Calculated properties

free-standing TiO2(101) thin film (rutile, P42/mnm, 6 cation layers), 2×1 slab model with a 50 Å² cross section, 5 H2O added to each of its two faces by r2SCAN+rVV10 (remark: not checked against measurements; some molecules are loosely bound and turn easily; sensitive to the arrangement of H) => mean bond length of OH bound to 2 cations (at the face with the higher vacuum level) 2.02 Å, mean Bader charge of OH bound to 2 cations (at the face with the higher vacuum level) -0.63 e, mean Bader charge of H2O bound to no cations (at the face with the higher vacuum level) 0.01 e, mean bond length of H2O bound to 1 cation (at the face with the higher vacuum level) 2.15 Å, mean Bader charge of H2O bound to 1 cation (at the face with the higher vacuum level) 0.02 e
a free-standing (101) film of 5 cation layers cut from tetragonal (P42/nmc) HfO2, indexed on a 3.6 × 3.6 × 5.2 Å cell, with 1 H2O taken up on each face per 45 Å² cell by r2SCAN+rVV10 (remark: not checked against measurements) => mean bond length of OH bound to 2 cations (at the surface) 2.20 Å, mean Bader charge of OH bound to 2 cations (at the surface) -0.70 e
freestanding (001)-oriented ZrO2 thin film 6 cation layers thick, cut from the ferroelectric orthorhombic Pca2_1 phase, polar axis along c, 1×2 cell, OH⁻ added to the positive face and H⁺ to the negative face, 1 of each per 53 Å² cell by r2SCAN+rVV10 (remark: not checked against measurements) => mean bond length of OH bound to 2 cations (at the polarization's positive face) 2.18 Å, mean Bader charge of OH bound to 2 cations (at the polarization's positive face) -0.66 e
substrate-free Hf0.5Zr0.5O2 film 6 cation layers thick, cut parallel to the (010) plane of the monoclinic P21/c crystal, interleaved Hf and Zr planes, top and bottom surfaces each with 1 NH3 adsorbed per 27 Å² cell by r2SCAN+rVV10 (remark: not checked against measurements; sensitive to the arrangement of H) => mean bond length of OH bound to 2 cations (at the face with the higher vacuum level) 2.17 Å, mean Bader charge of OH bound to 2 cations (at the face with the higher vacuum level) -0.70 e